Computed values

Compound  Functional  Minimum adsorbate–surface C–Ir distance [Å]  d(C–H) in the adsorbate [Å]  C-C bond length of the adsorbed species [Å]
C2H2 adsorbed on Ir(100)  rev-vdW-DF2  2.11  1.10  1.44